bare W(110), surface W atom (bonded to 10 W; level with the surface's top heavy atom; one of 16 alike)
functional: r2SCAN on r2SCAN+rVV10 geometries
Bader charge of W (ground state): -0.06 e
Bader charge of W (with the core hole, counting its charge): -0.63 e